At the r2SCAN level, a neutral carbon interstitial in Pt3IrLa2Si4 (P-4m2) (periodic cell with 40 atoms) shows a density of states within about 0.4 eV of the Fermi level of 0.419 states/eV per atom.
According to r2SCAN+SOC, Ti4WAl2C3 (R3m) has a density of states within about 0.4 eV of the Fermi level of 0.335 states/eV per atom.
At the HSE06+D3 level, a sheet of CaOBr (C2/m) (1 layer) shows a cleavage energy of 0.15 J/m².
According to BEEF-vdW, In5TaTi6 (Cmmm) (remark: doubtful: it includes the strain energy of another functional's geometry) has an energy of formation of -0.07 eV per atom.
According to HSE06, the (110) surface of Li2ZnSi (F-43m) (8.5 Å film) has a computed band gap of 0.00 eV.
According to LAK, Sn4GaMg3Sr2 (P-4m2) has a density of states within about 0.4 eV of the Fermi level of 0.240 states/eV per atom.
According to PBEsol, the (101) surface of Hf2Ge (I4/mcm) (4.1 Å film) has a work function of 3.84 eV.
According to r2SCAN+D3(BJ), a neutral Al vacancy (site 2 of 3) in MoRu4Al3 (P4/mmm) (32-atom cell) has a density of states within about 0.4 eV of the Fermi level of 0.518 states/eV per atom.
At the HSE06 level, a (110)-oriented film of Au3Hf2 (thickness ~7 Å, Hg replacing the outermost Au atoms) shows a work function of 4.25 eV.
According to PET-OMat-S (machine-learned potential), phosphorus at the tellurium position (site 4 of 8) in ZnHg7Te8 (Pm) (1 in every 16 substituted) has a substitution energy of 0.89 eV.
According to PBEsol, a (100)-oriented film of NiCoIr2 (thickness ~7 Å, Fe replacing the outermost Co atoms) has a mean distance to the nearest neighbour of 2.510 Å, a height between the outermost atoms of 5.516 Å and a distance from a replaced site to the nearest atom of the rest of the film of 2.547 Å.
At the HSE06 level, Ru5V7(010) (Cmmm) (d_slab = 18.9 Å) shows a work function of 4.83 eV.
According to HSEsol, SnRhSr(100) (P4/nmm) (d_slab = 11.2 Å) (remark: doubtful: it includes the strain energy of another functional's geometry) has a surface energy of 0.76 J/m².
According to r2SCAN, scandium at the zirconium position in Pd4TiZrHfAs4 (Pm) (1 in every 4 substituted) has a lattice constant a of 6.497 Å, a lattice constant b of 3.872 Å, a lattice constant c of 7.666 Å, a mean distance from the doped site to its 15 nearest neighbours of 3.063 Å and a change in volume per atom of -0.138 %.
At the HSE06 level, the (100) surface of Zr2PdAl2 (P4/mbm) (19.4 Å film) shows a density of states within about 0.2 eV of the Fermi level of 0.287 states/eV per atom.
According to r2SCAN+rVV10, CoIrGeSi3 (Cm) has a volume of 14.3 Å³ per atom.
At the HSE06 level, PtMo2C(10-10) (P-3m1) (d_slab = 10.0 Å) shows a density of states within about 0.2 eV of the Fermi level of 0.471 states/eV per atom.
At the HSE06 level, Pd4CaP2(001) (P42/mnm) (d_slab = 7.4 Å) (remark: doubtful: it includes the strain energy of another functional's geometry) shows a surface energy of 1.31 J/m².
According to r2SCAN+rVV10, CaRuO3 (calcium ruthenium trioxide) (Pnma) has a net moment of 0.40 μB per atom.
At the OFR2 level, a neutral native selenium interstitial in Sc8Se3S4 (C2/m) (periodic cell with 30 atoms) shows a density of states within about 0.4 eV of the Fermi level of 0.512 states/eV per atom.
At the PBEsol level, the (100) surface of SrMgAg5 (I-4m2) (10.8 Å film) shows a surface energy of 1.00 J/m².
At the PBEsol level, AuSr2N(11-20) (R3m) (d_slab = 7.6 Å) shows a surface energy of 0.62 J/m².
According to PET-OMat-S (machine-learned potential), RhAl6Ge2 (P-62m) has an energy of formation of -0.24 eV per atom.
According to HSE12s, zinc at the arsenic position in luzonite (Cu3AsS4) (1 in every 5 substituted) has a density of states within about 0.4 eV of the Fermi level of 0.329 states/eV per atom.